In4Ga3N7 (space group Cm), C substituting for N (site 6 of 7), 1 in 21 by DFT-LDA (remark: doubtful: it includes the strain energy of another functional's geometry) => substitution energy 3.66 eV